Calculated properties

crystal  system  method  remark  electronic adsorption energy ΔE$_{ads}$, exothermic negative [eV]
RuCp2 adsorbed on amorphous HfO2 with 6.7 F per nm²  coverage 0.84 per nm², intact  RPBE-D3//r2SCAN+rVV10  not checked against measurements; one small patch, and a learned potential made the glass; the surface is metastable, as it has a lower form  -1.02
CO on the clean rutile TiO$_{2}$(110) surface  coverage 0.87 per nm², intact  HSE06-D3//r2SCAN+rVV10  depends on the slab's thickness  -0.57